r2SCAN+rVV10 gives an isolated slab with 8 metal-atom layers built from bulk ferroelectric Pca21 Hf₀.₅Zr₀.₅O₂ in the (101) orientation (peroxide-forming O adatoms at a coverage of 1 per 37 Å² on each side, polar axis along [001], Hf and Zr on alternating planes) (remark: not checked against measurements; it may have no barrier to the lower form; only metastable) an average bond length in cation layer 1 from the positive polar surface of 2.100 angstrom, an average bond length in cation layer 2 from the positive polar surface of 2.141 angstrom, an average bond length in cation layer 3 from the positive polar surface of 2.146 angstrom, an average bond length in cation layer 4 from the positive polar surface of 2.120 angstrom, an average bond length in cation layer 5 from the positive polar surface of 2.125 angstrom and an average bond length in cation layer 6 from the positive polar surface of 2.157 angstrom.
r2SCAN+rVV10 gives a free-standing (211) slab of antipolar orthorhombic (Pbca) HfO₂ with 5 cation layers (planes indexed using lattice constants 10.0, 5.2, 5.0 Å, surface oxygen replaced by NH, 4 on each face of the 89 Å² cell) (remark: not checked against measurements) a mean nearest-neighbor cation–anion distance in cation layer 1 from the surface (two-face average) of 2.130 angstrom, a mean nearest-neighbor cation–anion distance in cation layer 2 from the surface (two-face average) of 2.132 angstrom and a mean nearest-neighbor cation–anion distance in cation layer 3 from the surface (two-face average) of 2.132 angstrom.
r2SCAN+rVV10 predicts that an unsupported GaN(110) film (NaCl structure, Fm-3m, 9 cation layers) (zero adsorbate coverage) (remark: not checked against measurements; it may have no barrier to the lower form; only metastable) has a mean nearest-neighbor cation–anion distance in cation layer 1 from the surface (two-face average) of 2.057 angstrom, a mean nearest-neighbor cation–anion distance in cation layer 2 from the surface (two-face average) of 2.070 angstrom, a mean nearest-neighbor cation–anion distance in cation layer 3 from the surface (two-face average) of 2.114 angstrom, a mean nearest-neighbor cation–anion distance in cation layer 4 from the surface (two-face average) of 2.102 angstrom and a mean nearest-neighbor cation–anion distance in cation layer 5 from the surface (two-face average) of 2.112 angstrom.